DFT results

SOGGA predicts that a neutral missing sulfur atom (site 2 of 5) in TaW3S5Se3 (No. 6) (pure-element reservoirs, 24-atom supercell) (remark: doubtful: it includes the strain energy of another functional's geometry) has a formation energy of 3.7 eV.
DFT (LDA) predicts that Ag8CuIn5 (No. 156) has a density of states within about 0.4 eV of the Fermi level of 0.302 states/eV per atom.
HSE12s gives indium at the lead position (9-fold site) in Sr5Pb3F (No. 69) (site fraction 1/12) a density of states within about 0.4 eV of the Fermi level of 0.493 states/eV per atom.
DFT (r2SCAN) gives Cd5SeTe4 (No. 119) a lattice constant a of 4.586 Å and a lattice constant c of 32.23 Å.